Computed values

Q: What does scalar-relativistic MP2 give for an isolated pair of neutral Ar and K atoms (lowest electronic state found, relative to the separate atoms) (remark: not checked against measurements)?
A: The interaction energy (1.6 Å apart) is 15.00 eV, the interaction energy (1.8 Å apart) is 7.768 eV, the interaction energy (2 Å apart) is 3.895 eV, the interaction energy (2.2 Å apart) is 1.918 eV, the interaction energy (2.4 Å apart) is 0.943 eV and the interaction energy (2.6 Å apart) is 0.474 eV.

Q: What does scalar-relativistic ωB97M-V give for a neutral Te atom interacting with a neutral Ta atom in vacuum (lowest state found, E(AB) − E(A) − E(B)) (remark: not checked against measurements; lacks spin-orbit coupling, which matters here)?
A: The interaction energy (1.8 Å apart) is 8.000 eV, the interaction energy (2 Å apart) is 0.544 eV and the interaction energy (2.2 Å apart) is -2.482 eV.

Task: estimate the scalar-relativistic r2SCAN result for an isolated pair of neutral Y and Pb atoms (lowest electronic state found, relative to the separate atoms) (remark: not checked against measurements; lacks spin-orbit coupling, which matters here).
Answer: interaction energy (1.1 Å apart) 188.7 eV, interaction energy (1.2 Å apart) 126.6 eV, interaction energy (1.3 Å apart) 86.20 eV, interaction energy (1.4 Å apart) 59.16 eV, interaction energy (1.5 Å apart) 40.62 eV and interaction energy (1.6 Å apart) 27.58 eV

Q: What does scalar-relativistic LDA give for a neutral Te atom interacting with a neutral Tl atom in vacuum (lowest state found, E(AB) − E(A) − E(B)) (remark: not checked against measurements; lacks spin-orbit coupling, which matters here)?
A: The interaction energy (1.2 Å apart) is 145.6 eV, the interaction energy (1.3 Å apart) is 93.77 eV, the interaction energy (1.4 Å apart) is 60.56 eV, the interaction energy (1.5 Å apart) is 38.95 eV, the interaction energy (1.6 Å apart) is 24.67 eV and the interaction energy (1.8 Å apart) is 8.706 eV.